At the r2SCAN meta-GGA level, SrCuGe(001) (space group P2₁3) (12.9-Å-thick slab) shows an E_vac − E_F of 3.26 eV.
According to r²SCAN+SOC, the (100) surface of FrCdP (space group P4/nmm) (15.7 Å film) (remark: doubtful: it includes the strain energy of another functional's geometry) has a surface energy of 0.41 J m⁻².
According to SCAN+rVV10, the Cd_Mg defect in BaSr₂Mg (space group C2/m) (1/8 substitution) has an electronic density of states near the Fermi level (within about 0.4 eV) of 1.075 states/eV per atom.
At the DFT-LDA level, the Te_Se defect (site 2 of 5) in a sheet of W₂Mo₃Se₁₀ (1/20 substitution) (remark: doubtful) shows an electron affinity of 3.99 eV.